Simulation summary

We ran r2SCAN+rVV10 on Cu2CdGeTe4 (space group No. 121) and found that its total magnetic moment per atom is 0.00 μB/atom. We ran r2SCAN on LaMo5O8 (space group No. 14) (remark: the magnetic order is undecided) and found that its total magnetic moment per atom is 0.00 μB/atom. When Mg3Ru2 (space group No. 213) is calculated with r2SCAN, the total magnetic moment per atom is 0.00 μB/atom. When Sc6CP2 (space group No. 14) is calculated with r2SCAN, the total magnetic moment per atom is 0.18 μB/atom. We ran r2SCAN on Au6Zn8Sn (space group No. 148) and found that its total magnetic moment per atom is 0.00 μB/atom. We ran r2SCAN on GdCu4Ga (space group Cmmm) and found that its total magnetic moment per atom is 0.00 μB/atom. We ran r2SCAN+U on Bi2MgMnO6 (space group C2/c) and found that its total magnetic moment per atom is 0.00 μB/atom. When hexagonal InGaO3 (space group No. 194) is calculated with B3LYP, the total magnetic moment per atom is 0.00 μB/atom. We ran r2SCAN on monoclinic LiVO3 (space group No. 15) and found that its total magnetic moment per atom is 0.00 μB/atom. We ran r2SCAN on Hf2Ni2Rh4B (space group No. 139) and found that its total magnetic moment per atom is 0.05 μB/atom. We ran r2SCAN on Y6IrO12 (space group No. 148) and found that its total magnetic moment per atom is 0.00 μB/atom. When Hf2ZnC (space group No. 63) is calculated with r2SCAN, the total magnetic moment per atom is 0.00 μB/atom. We ran r2SCAN on AgCuCdGeSe4 (space group I-4) and found that its total magnetic moment per atom is 0.00 μB/atom. We ran r2SCANh on CuZn3InS5 (space group No. 1) and found that its total magnetic moment per atom is 0.00 μB/atom. When CsNbOBr4 (space group No. 5) is calculated with HSEsol, the total magnetic moment per atom is 0.00 μB/atom. When BaSiO3 (space group No. 88) is calculated with HSE06, the total magnetic moment per atom is 0.00 μB/atom.